Simulation summary

- La3Rh3Sn2Sb (space group Amm2): DFT (PBEsol) mean bond length at the Sb site for 12-fold coordination 3.151 Å
- SnRh<sub>3</sub>La<sub>3</sub>Sb<sub>2</sub> (space group Amm2): DFT (PBEsol) mean bond length at the Sb site for 12-fold coordination 3.158 Å